[harmonic transition-state theory on RPBE//rev-vdW-DF2] Ru(cymene)(chd)* → Ru(cyclo[C(CH(CH3)2)CHCHC(CH2)CHCH])(chd)* + H* on Ru(0001) with 5.7 CO/nm² preadsorbed, 1.59 nm² cell, chd: 1,3-cyclohexadiene, cymene: p-cymene (remark: may be too fast, as any rise to the separated fragments isn't counted; the reactant is unbound in this method, so this means little): log₁₀ of the forward rate constant kf (s⁻¹) at 200 °C = 5.8, log₁₀ of the forward rate constant kf (s⁻¹) at 300 °C = 7.1, log₁₀ of the forward rate constant kf (s⁻¹) at 400 °C = 8.0
[r2SCAN meta-GGA] aluminum substituted for tantalum at the (11-22) twin boundary in WC-structured TaN, solute on the roomiest Ta site, 0.84 nm² of boundary per solute atom (remark: not checked against measurements; the solute relaxes over 1 Å off that site): segregation energy relative to a substitutional site in bulk TaN (negative = favorable segregation) = -1.52 eV
[HSE06 hybrid DFT] dangling bond of N3≡Ga• type near the SiO2 interface with both polar faces of Al0.25Ga0.75N, 0.6 Å into the Al0.25Ga0.75N from interface 1, the metal face, (0001), of Al0.25Ga0.75N against SiO2, total charge 0, reaction: Ga• + H2O → Ga-OH + H (remark: one path at one site in one model; the released atom ends up bonded, not free; not checked against measurements): energy change from the isolated neutral dangling bond and gaseous H2O to the initial state = -2.06 eV, ETS relative to neutral DB + H2O(g) = -0.21 eV
[rev-vdW-DF2] Al–N(CH3)2 bond cleavage in Al(N(CH3)2)(C2H5)* to Al(C2H5)* + N(CH3)2* on the Al-terminated (110) surface of D023-ZrAl3 (remark: this method missed its lab check): intrinsic activation energy of the surface step, from the adsorbed reactant = 0.72 eV
[DFT (PBEsol)] Hf substituting for Mo in an amorphous Al2O3 capacitor with Mo(110) electrodes and 6.2 additional O atoms per nm², at interface 1, in the electrode monolayer next to the oxide, with 6 Mo–defect and 3 O–defect bonds, 8.9×10¹³ cm⁻² (remark: one site in one model; only its sign was checked against measurements): Δφbn (positive if EWF rises) = -0.03 eV
[ωB97M-V//ωB97X-D3(BJ)] gas-phase abstraction Ru(acac)3 + H → Ru(CH3C(O)CHC(CH2)O)(acac)2 + H2, acac: acetylacetonate (remark: this method missed its lab check on activation energies): H(TS) − H(separated reactants) at 298 K on the triplet (S = 1) surface = 28.9 kJ mol⁻¹
[HISS] oxygen interstitial near the heterointerface of an amorphous SiO2 film on amorphous InGaZnO4, 1.2 Å into the amorphous InGaZnO4 from interface 1, bonded to 1 In + 1 O at charge +2, bonded to 2 Ga + 1 In at charge -2 (remark: one site in one model; includes a wider rearrangement of the stack; the defect moves or rebonds away from this site; not converged with the cell's size; the same calculation in HSE06 missed its lab check): Hubbard U of the defect level, U_eff, with q = +1 as the middle charge state = 0.10 eV
[HSE06 on r²SCAN geometries] amorphous gallium-zinc oxide (1:5 Ga:Zn), H atom (of a hydroxyl; nearest O at 1.012 and 1.54 Å; its O has Ga at 1.85 Å (which has 4 O), Zn at 1.93 Å (4 O)) at interstitial H (charge -1; as a hydroxyl; nearest metals Ga at 2.2 Å, Ga at 2.5 Å, Zn at 2.6 Å, Zn at 2.6 Å and Zn at 2.9 Å) (remark: such values missed their lab check, which had only other elements; a learned potential made the glass; it may ionize in a larger cell; metals trap two of the electrons, and in HSE06 such forms are almost never as stable as charge +1): ²H quadrupolar coupling constant (C_Q) = 0.167 MHz, asymmetry parameter of the nuclear quadrupole interaction = 0.10